ordered GeS$_{0.5}$Se$_{0.5}$ (Pmc2$_{1}$, no. 26), two-dimensional structure, 2 layers; rev-vdW-DF2 (remark: doubtful); electron affinity: 3.79 eV
LaInOSe$_{2}$ (Aem2, no. 39), (110) facet, 10.6 Å film; PBEsol; electron affinity: 3.96 eV
MgHg$_{2}$Zn$_{2}$Te$_{5}$ (R3m, no. 160), (11$\bar{2}$0) facet, 8.9 Å film; r2SCAN; electron affinity: 3.81 eV
K$_{3}$Cl$_{2}$I (P$\bar{3}$m1, no. 164), (11$\bar{2}$0) facet, 9.2 Å film; HLE16; electron affinity: 1.57 eV